DFT (r2SCAN) run on YPd4P2 in C2/m finished: lattice parameter a = 4.114 Å, cell length b = 13.10 Å, length of lattice vector c = 4.150 Å
DFT (r2SCAN) run on YPt3P in Pm, No. 6, arsenic atom occupying a phosphorus lattice site (As_P), substitution level 1/6 finished: lattice parameter a = 3.984 Å, cell length b = 3.986 Å, length of lattice vector c = 5.513 Å, mean distance between the dopant and its 5 nearest neighbours = 2.429 Å, relative change in volume per atom = 0.926 %
DFT (r2SCAN) run on Al4NPAs2 in Pmm2, No. 25, sulfur atom occupying a nitrogen lattice site (S_N), substitution level 1/4 finished: lattice parameter a = 3.829 Å, cell length b = 7.631 Å, length of lattice vector c = 5.245 Å, mean distance between the dopant and its 4 nearest neighbours = 2.459 Å, relative change in volume per atom = 3.594 %
DFT (r2SCAN) run on CdSn2As2 in R-3m, No. 166, magnesium atom occupying a cadmium lattice site (Mg_Cd), x_Mg = 14.3% finished: lattice parameter a = 4.055 Å, length of lattice vector c = 25.92 Å, mean distance between the dopant and its 6 nearest neighbours = 2.870 Å, relative change in volume per atom = -0.312 %
DFT (r2SCAN) run on Y4AsP2 in P21/m, Lu substituting for Y (next to 4 P), 1 in 16 finished: lattice parameter a = 3.980 Å, cell length b = 13.26 Å, length of lattice vector c = 6.802 Å, mean distance between the dopant and its 4 nearest neighbours = 2.736 Å, relative change in volume per atom = -0.513 %
DFT (r2SCAN) run on CsK23Ga24H24 in Cm, No. 8 finished: lattice parameter a = 19.27 Å, cell length b = 14.11 Å, length of lattice vector c = 14.03 Å
DFT (r2SCAN) run on γ-pentaniobium trisilicide, platinum atom occupying a silicon lattice site (Pt_Si), substitution level 1/12 finished: lattice parameter a = 7.573 Å, length of lattice vector c = 5.245 Å, mean distance between the dopant and its 11 nearest neighbours = 2.796 Å, relative change in volume per atom = 0.725 %
DFT-PBEsol run on Cu2MnZrS4 in Fmm2, No. 42 finished: lattice parameter a = 7.630 Å, cell length b = 7.644 Å, length of lattice vector c = 10.65 Å
DFT (r2SCAN) run on ZrNi3Zn2 in P-3m1, No. 164, indium atom occupying a zinc lattice site (In_Zn) (next to 8 Ni), x_In = 6.25% finished: lattice parameter a = 4.206 Å, length of lattice vector c = 10.40 Å, mean distance between the dopant and its 8 nearest neighbours = 2.628 Å, relative change in volume per atom = 1.044 %
hybrid DFT (HSE06) run on beta-cristobalite silica in I-42d, No. 122, vanadium atom occupying a silicon lattice site, substitution level 1/16 finished: lattice parameter a = 5.034 Å, length of lattice vector c = 7.397 Å, mean distance between the dopant and its 4 nearest neighbours = 1.764 Å, relative change in volume per atom = 1.631 %
hybrid DFT (HSE06) run on cubic CaSiO3 perovskite in Pm-3m, Sr substituting for Ca, 12.5% Sr finished: lattice parameter a = 3.578 Å, mean distance between the dopant and its 12 nearest neighbours = 2.557 Å, relative change in volume per atom = 0.885 %
DFT-PBEsol run on NdRu2P2 in I4/mmm, No. 139 (remark: not the ground state) finished: lattice parameter a = 4.009 Å, length of lattice vector c = 9.998 Å, ρ_calc = 8.439 g/cc, average nearest-neighbor distance = 2.485 Å, minimum distance between any two atoms = 2.324 Å
DFT (r2SCAN) run on Ta3Cr in Fm-3m finished: lattice parameter a = 6.401 Å, ρ_calc = 15.06 g/cc, average nearest-neighbor distance = 2.772 Å, average distance between Ta and its 8 nearest neighbours = 2.772 Å
DFT (r2SCAN) run on SrHg2In2 in I4/mmm finished: lattice parameter a = 4.593 Å, length of lattice vector c = 12.94 Å, ρ_calc = 8.744 g/cc, average nearest-neighbor distance = 3.001 Å, minimum distance between any two atoms = 2.793 Å
DFT (r2SCAN) run on InAl2As3 in P1, No. 1, carbon atom occupying an arsenic lattice site (C_As) (site 6 of 6), substitution level 1/12 finished: lattice parameter a = 4.040 Å, cell length b = 6.997 Å, length of lattice vector c = 10.77 Å, mean distance between the dopant and its 4 nearest neighbours = 2.158 Å, relative change in volume per atom = -4.587 %
r²SCAN+D3(BJ) run on ordered Hf0.5Zr0.5SSe in P3m1, No. 156, antimony atom occupying a selenium lattice site (Sb_Se) (site 4 of 4), substitution level 1/16 finished: lattice parameter a = 3.706 Å, length of lattice vector c = 24.28 Å, mean distance between the dopant and its 3 nearest neighbours = 2.968 Å, relative change in volume per atom = 0.395 %
DFT (r2SCAN) run on TiTaGe in I4/mmm, No. 139 finished: lattice parameter a = 3.793 Å, length of lattice vector c = 14.20 Å
DFT (r2SCAN) run on Li2ThTl2S4 in C2/m, No. 12 finished: lattice parameter a = 15.01 Å, cell length b = 4.173 Å, length of lattice vector c = 7.513 Å
DFT-PBEsol run on UIrSn in P-62m, No. 189, iron atom occupying an iridium lattice site (Fe_Ir) (next to 6 Sn and 3 U), x_Fe = 11.1% finished: lattice parameter a = 7.238 Å, length of lattice vector c = 4.001 Å, mean distance between the dopant and its 9 nearest neighbours = 2.760 Å, relative change in volume per atom = -1.131 %
DFT-PBEsol run on orthorhombic tungsten diphosphide, cadmium atom occupying a tungsten lattice site (Cd_W), substitution level 1/12 finished: lattice parameter a = 3.174 Å, cell length b = 11.21 Å, length of lattice vector c = 4.980 Å, mean distance between the dopant and its 7 nearest neighbours = 2.637 Å, relative change in volume per atom = 1.964 %
DFT (r2SCAN) run on MgHf2C in R-3m, B substituting for C, 1 in 13 finished: lattice parameter a = 3.281 Å, length of lattice vector c = 23.32 Å, mean distance between the dopant and its 6 nearest neighbours = 2.304 Å, relative change in volume per atom = 0.495 %
DFT (r2SCAN) run on K2NiBr5 in P4/mmm, No. 123, selenium atom occupying a bromine lattice site (Se_Br) (5-fold site), substitution level 1/20 (remark: doubtful) finished: lattice parameter a = 7.141 Å, length of lattice vector c = 5.050 Å
DFT (r2SCAN) run on Pd3In in Pm-3m, No. 221, antimony atom occupying an indium lattice site (Sb_In), substitution level 1/8 finished: lattice parameter a = 4.000 Å, mean distance between the dopant and its 12 nearest neighbours = 2.820 Å, relative change in volume per atom = 0.110 %
DFT-PBEsol run on MgNiSi3 in C2/m, No. 12 finished: lattice parameter a = 3.744 Å, cell length b = 21.26 Å, length of lattice vector c = 3.812 Å